Computed values

Li2CaZrO4 (space group #164) was studied in PBE+D3(BJ), where its V/N equals 13.0 Å^3/atom.

Within PBE, Ge3Hf3N8 (space group #174) is found to have an average electron effective mass of 0.33 m_0.

Within PBE, a sheet of CrTe2 (+4% uniaxial strain in its plane, at right angles to a shortest lattice vector) is found to have a work function Φ of 5.10 eV.

In2AlPSb2 (space group #8) was studied in PBEsol, where its enthalpy of formation equals -0.14 eV per atom.